Calculated properties

At the r2SCAN level, intermetallic CoZn [C222₁] shows a site magnetic moment (max.) of 1.88 μ_B, a saturation magnetisation μ_0M_s of 0.80 T, an unsigned degree of spin polarisation at EF of 23 % and a FM stabilisation energy against the most favourable competing order of 75 meV per magnetic atom.